{"compound": "Rh6SnSb", "space_group": "Fm-3m", "method": "r²SCAN", "phonon energy below which half of the resistivity at 77 K lies [meV]": 15}
{"compound": "ordered ScSe0.2S0.8", "space_group": "R-3m", "method": "r²SCAN", "phonon energy below which half of the resistivity at 77 K lies [meV]": 14}
{"compound": "Ba2PtIrN2", "space_group": "Pmmm", "method": "PBEsol with spin–orbit coupling", "phonon energy below which half of the resistivity at 77 K lies [meV]": 11}
{"compound": "Ti7TaC8", "space_group": "Fm-3m", "method": "r²SCAN", "phonon energy below which half of the resistivity at 77 K lies [meV]": 20}